Computed values

low-density a-InGaZnO4 (ρ = 5.53 g/cm³), O atom (bonded to 3 In and 1 Zn; 2.49 Å from the defect) at an O vacancy (charge +2; the missing O was bonded to 3 In and 1 Ga; nearest metals In at 1.7 Å, Ga at 2.5 Å, In at 2.5 Å, In at 2.6 Å and Zn at 3.0 Å) by LAK on r2SCAN geometries (remark: such values missed their lab check; a learned potential made the glass; includes a lasting rearrangement of the glass) -> NQCC C_Q for ¹⁷O 3.06 MHz